Calculated properties

- amorphous Ga-Zn oxide (Ga:Zn = 1:1), O atom (bonded to 1 Ga and 3 Zn; 3.10 Å from the defect) at an O vacancy (charge 0; the missing O was bonded to 2 Ga and 1 Zn; nearest metals Ga at 1.5 Å, Ga at 1.6 Å, Zn at 2.3 Å, Zn at 3.3 Å and Ga at 3.6 Å): r2SCAN (remark: not checked against measurements; a learned potential made the glass; with the core hole its sign may differ) initial-state O 1s core-level binding energy shift relative to the O average in the defect-free film 0.97 eV, initial-state contribution to the O 1s binding energy shift, referenced to the same atom with no defect present 0.25 eV
- a-InGaZnO4, O atom (of a hydroxyl; neighbours In at 2.21 Å (which has 6 O), In at 2.22 Å (6 O), Ga at 2.23 Å (5 O); H at 0.965 Å; 0.96 Å from the defect) at interstitial H (charge +1; as a hydroxyl; nearest metals Ga at 2.6 Å, In at 2.7 Å, In at 2.7 Å, Ga at 3.0 Å and Zn at 3.4 Å), broadened by 1 eV, energy scale aligned to the experimental peak of ZnO: LAK with a full core hole on r²SCAN geometries (remark: not checked against measurements; a learned potential made the glass; includes a lasting rearrangement of the glass) oxygen K-edge photoabsorption cross section at peak 1 of 3 1.31 Mb, cross section at the 2nd of 3 maxima in the O K-edge NEXAFS 1.06 Mb, absolute height of the 3rd of 3 oxygen K-edge absorption peaks 0.52 Mb
- OH-terminated α-cristobalite SiO2(101) with 4.9 single Si-OH groups per nm², band of the torsion of CH3 bonded to C (mixed with the skeletal bend at N bonded to two C and Si; rock of CH3 bonded to C; one mode per cell) at the reacting site after the step O-SiMe3* + SiH2(NEt2)2 → O-SiH2(NEt2)* + SiMe3(NEt2) (earlier: SiMe3(NMe2) binds at O-H and loses NMe2 as HNMe2), cell area 1.6 nm²: PBEsol (remark: such values missed their lab check in r2SCAN+rVV10; the product may have lower forms; less sure, as it couples to atoms that were held) vibrational frequency in the harmonic approximation 312 cm^-1
- antipolar Pbca phase of Hf0.5Zr0.5O2 with Y and V substituted on 9.38% and 9.38% of the cation sites, respectively, zero stress, one Hf13Zr13Y3V3O64 special quasirandom structure (SQS): r²SCAN+rVV10 (remark: not checked against measurements; the polar phase is strongly distorted) energy above the polar orthorhombic phase (Pca2_1) 17.0 meV per formula unit
- wurtzite ZnO, Br_{O} defect, charge state +1: HSE06 shortest Br–Zn distance around Br (×3) 2.43 Å, force constant k of the Br–Zn stretch (3 nearest Zn atoms) 4.3 eV/Å², 4th shortest Br–Zn interatomic distance 2.50 Å, spring constant along the line from bromine to the 4th closest zinc atom 3.0 eV/Å²
- the reaction SiCl3* → SiCl2* + Cl* on Ru/Si-terminated CsCl-type RuSi(110) precovered with 14.4 Si per nm², 0.97 nm² cell: r²SCAN+rVV10//rev-vdW-DF2 (remark: the same calculation in rev-vdW-DF2 missed its lab check on clean surfaces' barriers; the clean surface's value is doubtful) ΔEa,app (covered − clean), with gas-phase reference states 0.68 eV
- C (space group Fd-3m, No. 227), Rh_{C} defect, 0 charge state, S = 1/2, near-C3v symmetry: PBEsol on HSE06 geometries total spin population on the C atoms 0.73 electrons, total spin population on the Rh atoms 0.27 electrons
- amorphous ternary oxide containing indium and zinc in a mole ratio of 2 to 1, H atom (neighbours In at 1.98 Å (which has 5 O), In at 2.08 Å (4 O); nearest O at 2.63 and 2.67 Å) at an O vacancy holding two H (charge +2; as one H on metal and a hydroxyl; the missing O was bonded to 3 In and 1 Zn; nearest metals In at 2.1 Å, In at 2.1 Å, In at 2.6 Å, Zn at 2.9 Å and In at 3.2 Å): LAK on r²SCAN geometries (remark: such values missed their lab check, which had only other elements; a learned potential made the glass) ²H NMR quadrupolar coupling parameter C_Q 0.030 MHz, electric-field-gradient (EFG) asymmetry η 0.59
- NH2- and NH-covered beta-phase Si3N4(0001) (6.0 and 6.0 per nm², respectively), C atom (in C4H10O2Sb; bonded to 2 H, O and C; one of 2 alike) of the adsorbed product of the step N-H* + Sb(OEt)3 → N-Sb(OEt)2* + EtOH, coverage = 0.67/nm2: r²SCAN ΔSCF on r²SCAN+rVV10 geometries (remark: its lab check passed, but had no case like this; the product may have lower forms; less sure, as electrons probably drifted into a level that the hole pulls down) C 1s binding energy (referenced to the vacuum level of the adsorbate-free surface, calibrated to one measured line) 290.09 eV
- PtSi (space group Pnma, No. 62), MnP-type cell with c > a > b, [001] shear loading on (010), otherwise stress-free: r2SCAN (remark: in r2SCAN the structure is unstable, or nearly so, even before it's strained) elastic strain energy per atom at a shear strain of 1.4% 0.9 meV per atom, elastic strain energy per atom at a shear strain of 3.5% 5.4 meV per atom, elastic strain energy per atom at a shear strain of 7% 21.1 meV per atom, elastic strain energy per atom at a shear strain of 10.5% 45.7 meV per atom, elastic strain energy per atom at a shear strain of 14% 76.7 meV per atom, elastic strain energy per atom at a shear strain of 17.5% 110.3 meV per atom
- 4H-SiC, (C_{i}–Sc_{Si}) defect complex, k configuration on the Si sublattice, M(q = -1) = 0 μ_B, M(q = -2) = 1 μ_B: HSE06 (remark: such values missed their lab check) PL FWHM (0 K, hole capture, initial charge -2) 0.41 eV
- conversion of surface-bound cyclo[CH2CHCHCHCHCHCHCH] to cyclo[CCHCH2CHCHCHCHCH] by O adatoms, with OH* as co-product, on Rh(100): RPBE//rev-vdW-DF2 Ea relative to separately adsorbed reactants 1.08 eV
- reaction Mo((CH3)3CN)2(N(CH3)2)2* → Mo(CH3C(CH2)(CH3)N)((CH3)3CN)(N(CH3)2)2* + H* on Mo(321) precovered with 16.2 B per nm², surface cell area 1.67 nm²: r²SCAN+rVV10//rev-vdW-DF2 (remark: the same calculation in rev-vdW-DF2 missed its lab check on clean surfaces' barriers; the barrier may be far too high, as the path may not begin at the reactant's lowest pose) transition-state energy relative to the gas-phase reactant -2.98 eV
- inward diffusion of S at the Al/Sc-terminated Al3Sc(111) surface, 1.1 S atoms/nm², from its most stable site up to 2.15 Å deep to that 2.15 to 4.3 Å deep: RPBE on rescaled rev-vdW-DF2 geometries (remark: not checked against measurements; metastable, as a structure with a displaced host atom lies over 1 eV lower; the saddle leads to a state with a displaced host atom; not the effective barrier, as the route passes a lower minimum that would trap the atom) saddle-point energy relative to the initial site, ZPE not included 1.14 eV
- ordered AlSb0.75As0.25 (space group P-43m, No. 215), Ta_{i} defect, chemically ordered alloy, elemental reservoirs (Δμi = 0 for all species): HSE06 (remark: a lower state may be missing; a hybrid suits this metal reservoir poorly; not checked against measurements) ΔHf (EF = E_VBM + Eg/2) 2.77 eV, most stable charge state with the Fermi level at midgap 2 e, E_f(q = +2, EF = E_VBM) 1.35 eV, E_f(q = +1, EF = E_VBM) 2.16 eV, E_f(q = 0, EF = E_VBM) 3.36 eV
- MgF2(110), ligand transfer F* + SiCl3(CH3) → Cl* + SiFCl2(CH3), which hands Cl to a top Mg atom (originally bonded to 5 F), 1.58 nm² cell: rev-vdW-DF2//r²SCAN+rVV10 (remark: not checked against measurements) E_ads of the reactant prior to reaction (more negative = stronger binding) -0.78 eV, energy of reaction from the isolated reactants to the adsorbed products, without desorption -0.42 eV